First-principles data

compound & case & method & remark & result \\
\hline
[Cu(H$_{2}$O)$_{6}$]²⁺ in aqueous solution & geometry: octahedral, multiplicity: 2 & B3LYP-D4/C-PCM with no outer waters & - & shortest copper–water bond length 2.022 Å; longest Cu–OH2 bond length 2.309 Å \\
Sn5 cluster on H-terminated Si(111) (one H per top Si atom) & lowest-energy isomer identified, without surface reaction & PBEsol & the same calculation in r2SCAN+rVV10 missed its lab check; rests on an intact structure that is metastable against reacting with the surface; the program warned about an electronic state & cluster binding energy per atom with respect to atoms in vacuum (> 0 if bound) 2.77 eV \\
InGaZnO$_{4}$ in the amorphous phase & O atom (bonded to 2 In and 1 Zn; to 2 In, 1 Ga and 1 Zn without the defect; 2.57 Å from the defect) at an O vacancy holding one H (charge +1; as H on metal; the missing O was bonded to 1 In, 1 Ga and 2 Zn; nearest metals Ga at 1.9 Å, Zn at 2.3 Å, Zn at 2.4 Å, In at 2.5 Å and Zn at 3.2 Å) & r2SCAN & not checked against measurements; a learned potential made the glass; without the cell's charged background, about 0.2 eV higher per unit of positive charge; with the core hole its sign may differ & O 1s XPS binding energy shift (initial-state approximation) referenced to the mean of all O sites in the defect-free film -0.08 eV; initial-state O 1s core-level binding energy shift relative to the same atom in the defect-free structure -0.04 eV \\
α-quartz silica & defect pair of interstitial hydrogen and hafnium incorporated on the silicon sublattice, total magnetic moment 0 μB for q = +1 and 1 μB for q = 0 & r2SCAN & one charge is never the lowest (negative U) & mass-weighted displacement ΔQ between charge states +1 and 0 4.59 amu^½ Å; maximum displacement of any atom between the q = +1 and q = 0 geometries 0.34 Å \\